zinc-blende SiC, Au_Si center, 3C polytype, charge -2, spin 1/2, about Cs symmetry, nucleus: Si with 4 C at 1.82 to 1.90 Å, 1.82 Å from the atom with the most spin
functional: DD-PBE0 on HSE06 geometries
remark: the isotropic part lacks core polarization
isotropic ²⁹Si hyperfine parameter A_iso: 13.1 MHz
²⁹Si anisotropic HFCC A_aniso (A∥ = A_iso + 2A_aniso): 0.16 MHz